Formula & Symmetry & System & Functional & Remark & ΔE_f [eV] \\
\hline
CdHgSeTe & Pmm2 & neutral Se vacancy, 32-atom cell, from the pure elements & PBEsol+D3(BJ) & doubtful: it includes the strain energy of another functional's geometry & 2.43 \\
CsCl-type LiHg & Pm-3m & neutral Hg vacancy, 32-atom cell, Hg-rich & SevenNet-l3i5 (machine-learned potential) & - & 0.69 \\
PtPd2 & P-3m1 & neutral Pd vacancy (next to 6 Pd and 6 Pt), 24-atom cell, Pd-rich & r2SCAN meta-GGA & - & 0.85 \\
GeBi4Te7 & P-3m1 & neutral Te vacancy defect (Vac_Te) (site 4 of 4), 36-atom cell, from the pure elements & PET-OMAD-S (machine-learned potential) & doubtful: it includes the strain energy of another functional's geometry & 1.84 \\